Calculated properties

DFT (LDA) run on SnY3Te2 (C2/m) finished: density of states within about 0.4 eV of the Fermi level = 0.353 states/eV per atom
N12 run on Y5LaAs6 (C2/m), neutral yttrium vacancy defect (site 2 of 3), supercell size: 36 atoms finished: density of states within about 0.4 eV of the Fermi level = 0.319 states/eV per atom
HSEsol run on CuTeSe (P213) finished: density of states within about 0.4 eV of the Fermi level = 0.508 states/eV per atom
DFT-PBEsol run on A15 Mo3Ge (Pm-3n), aluminum on the germanium site, Al doping level: 12.5% finished: density of states within about 0.4 eV of the Fermi level = 0.499 states/eV per atom
r²SCAN+SOC run on ordered Hf0.5Zr0.5WC2 (C2/m), neutral antisite zirconium on the tungsten sublattice, supercell size: 32 atoms finished: density of states within about 0.4 eV of the Fermi level = 0.285 states/eV per atom
DFT-r2SCAN run on Ru6TaTi (P4/mmm), neutral carbon in an interstitial position, supercell size: 32 atoms finished: density of states within about 0.4 eV of the Fermi level = 0.958 states/eV per atom
DFT-HSE06 run on Ni4Ti3 (R-3), zirconium on the nickel site (8-fold site), Zr doping level: 6.25% finished: density of states within about 0.4 eV of the Fermi level = 0.579 states/eV per atom
DFT-PBEsol run on Al4NiCo2Ru (P4/mmm) finished: density of states within about 0.4 eV of the Fermi level = 0.483 states/eV per atom, spin polarisation near the Fermi level = 0.09 %, largest spin moment on one atom = 0.036 μB